Within r²SCAN, LaPdZnGa2 (space group I-4m2) is found to have an atomic volume of 19.6 Å³ per atom.

RhAgSn4 (space group I4/mcm) was studied in r²SCAN, where its atomic volume equals 21.7 Å³ per atom.

Mg4GeSi (space group R-3m) was studied in r²SCAN, where its atomic volume equals 21.4 Å³ per atom.

CrH2 (space group I4/mmm) was studied in r²SCAN, where its atomic volume equals 6.7 Å³ per atom.